When perovskite CaTiO<sub>3</sub> with 2 K for Ca and 1 O vacancy per 8 formula units (lowest in energy of the configurations tested, no applied stress, space group Pm, referred to pseudocubic axes a ≤ b ≤ c) is calculated with r2SCAN+rVV10 (remark: not checked against measurements; the perovskite cell's tilts and polarity may come from its cation order), the average M–X–M angle between connected octahedra is 160.0 deg. We ran DFT-LDA on perovskite SrTiO<sub>3</sub>:Ca,Zr (4 Ca_Sr + 4 Zr_Ti per 8 f.u.) (space group P1, single quasi-random configuration, relaxed stress-free cell, referred to pseudocubic axes a ≤ b ≤ c) (remark: not checked against measurements; the perovskite cell's tilts and polarity may come from its cation order) and found that its average M–X–M angle between connected octahedra is 153.8 deg and its maximum absolute deviation of the lattice angles α, β, γ from 90° is 0.7 deg.